First-principles data

manganese chromium oxide (Mn2CrO6) (P21/c, monoclinic); r²SCAN+U; calculated least direct gap 0.74 eV
Gd2FeC2Br (Amm2, orthorhombic); r²SCAN+rVV10; density 7.46 g/cm³; energy above competing phases 65 meV/atom; cohesive energy 5.80 eV/atom; states at Fermi level 0.05 per eV per atom
lithium iron palladium nitride (LiFe6PdN2) (P4/mmm, tetragonal); r²SCAN; formation energy -0.17 eV per atom
Cs3SrTlSn3 intermetallic (P21/m, monoclinic); r²SCAN; magnetic moment 0.00 μB per atom
strontium manganese oxide (SrMn2O4) (P21/m, monoclinic); r²SCAN; formation energy -2.43 eV per atom
potassium molybdenum bromide (K2MoBr4) (P4/mmm, tetragonal); r²SCAN+U+rVV10; magnetic moment 0.00 μB per atom
strontium iron oxide (Sr2Fe3O8) (P-1, triclinic); r²SCAN; largest atomic moment 2.87 μB; magnetisation 0.00 T
Sr2TmNbO6 (P21/c); GGA-PBE; formation energy -3.13 eV per atom
BaSrAsI (R3m); a fit to the RPA's screening (on r²SCAN's bands); inverse range of the screening 1.13 Å⁻¹
europium aluminum silicide (EuAlSi) (P63/mmc, hexagonal); r²SCAN; largest atomic moment 6.82 μB; magnetisation 0.00 T; size of the spin polarisation at Fermi level 0.0 %; lead of parallel spins over the best other order -7 meV per magnetic atom
copper nickel oxide (CuNiO2) (C2/m, monoclinic); r²SCAN+U; largest atomic moment 1.64 μB; magnetisation 0.00 T
VCO3 (R-3c, rhombohedral); GGA-PBE; largest atomic moment 2.23 μB; magnetisation 0.71 T; lead of parallel spins over the best other order 2 meV per magnetic atom
USbN (P4/nmm, tetragonal); r²SCAN+rVV10; formation energy -1.18 eV per atom
RbSb4F13 (P1, triclinic); r²SCAN+D3; formation energy -2.55 eV per atom
tantalum vanadium nitride (TaV4N5) (C2, monoclinic); r²SCAN; magnetic moment 0.00 μB per atom
Cs2PdSbP (P21/m, monoclinic); r²SCAN; formation energy -0.62 eV per atom